DFT results

Compound	System	Method	Remark	0 K thermochemical threshold energy [eV]
gas-phase dissociative ionization e⁻ + BEtCl → BEt + Cl⁺ + 2 e⁻	-	r²SCAN-D4//ωB97X-D3(BJ)	not checked against measurements	17.60
Cl⁻ production by DEA to gas-phase TaClBr₂ with TaBr₂ as the neutral fragment	-	CCSD(T)//ωB97X-D3(BJ)	not checked against measurements; a ground state's spin is unsure	1.15
the gas-phase dissociative electron attachment e⁻ + NbOCl → NbO + Cl⁻	-	r²SCAN-D4//ωB97X-D3(BJ)	not checked against measurements	0.95
the gas-phase dissociative electron attachment e⁻ + AcOMe → CH3OC(O)CH2⁻ + H	parent molecule: methyl acetate	ωB97M-V//ωB97X-D3(BJ)	not checked against measurements	2.54
gas-phase dissociative ionization e⁻ + Ti(NEtMe)4 → Ti(NEtMe)3 + NEtMe⁺ (rearranged) + 2 e⁻	-	r²SCAN-D4//ωB97X-D3(BJ)	not checked against measurements	8.68
reaction Ir(O)H(g) + e⁻ → IrH⁻(g) + O(g)	-	CCSD(T)//ωB97X-D3(BJ)	not checked against measurements; some of this molecule's thresholds have a large triples correction	3.29
the gas-phase dissociative ionization e⁻ + GeH(OMe) → GeH + OCH3⁺ (rearranged) + 2 e⁻	-	ωB97M-V//ωB97X-D3(BJ)	not checked against measurements	10.89
gas-phase dissociative electron attachment e⁻ + TaF5(NCMe) → TaF4(NCMe)⁻ + F	NCMe: acetonitrile	B2GP-PLYP-D3(BJ)//ωB97X-D3(BJ)	not checked against measurements	4.35
the gas-phase dissociative ionization e⁻ + RhF(NH2) → RhF⁺ + NH2 + 2 e⁻	-	ωB97M-V//ωB97X-D3(BJ)	not checked against measurements; a ground state's spin is unsure	11.85
Br⁻ + FeBr(CO)⁺ ion-pair channel of gas-phase FeBr₂(CO) under electron impact	-	CCSD(T)//ωB97X-D3(BJ)	not checked against measurements	7.84
the gas-phase dissociative electron attachment e⁻ + GeH2(C2H4) → GeH(C2H4)⁻ + H	-	ωB97M-V//ωB97X-D3(BJ)	not checked against measurements	1.32
gas-phase dissociative electron attachment e⁻ + AcOEt → CH3C(O)OCH2 + CH3⁻	parent molecule: ethyl acetate	ωB97M-V//ωB97X-D3(BJ)	not checked against measurements; a structure keeps a stray imaginary mode	3.74
the gas-phase dissociative electron attachment e⁻ + SiF3(SMe) → SiF3⁻ + SMe	-	ωB97M-V//ωB97X-D3(BJ)	not checked against measurements	1.51
the gas-phase dissociative ionization e⁻ + SiHF2 → SiHF + F⁺ + 2 e⁻	-	CCSD(T)//ωB97X-D3(BJ)	not checked against measurements	22.51
gas-phase DEA channel Pt(CO)₂(PF₃) + e⁻ → Pt(CO)₂ + PF₃⁻	-	PBE0-D3(BJ)//ωB97X-D3(BJ)	not checked against measurements	1.33
the gas-phase dissociative ionization e⁻ + TiCl3(O2CH) → TiCl3⁺ + O2CH + 2 e⁻	-	r²SCAN-D4//ωB97X-D3(BJ)	not checked against measurements	12.69